DFT results

compound, space group, case, method, MLFF-predicted energy of ordering for MLFF-relaxed structures not relaxed in DFT [meV per atom]
B4HfMg, "P6/mmm, no. 191", pair: Hf Mg, "a learned potential, in random cells that it relaxed and DFT didn't", -1